First-principles data

Ba2Sn2Hf3ZrO12 in No. 8 by PBE0@PBE -> computed E_gap 4.95 eV
Al2NP in No. 156, neutral phosphorus-on-aluminum antisite defect (P_Al) (3-fold site), 36-atom cell by PBE+D3 (remark: doubtful) -> total spin magnetic moment of the cell 0.407 μ_B, largest atomic spin magnetic moment 0.459 μ_B
Zr2CN(110) surface in No. 123, 13.8 Å film by LDA -> computed E_gap 0.00 eV
GaBi in No. 129 by PBEsol -> electronic DOS in a window of about ±0.4 eV centered on the Fermi energy 0.363 states/eV per atom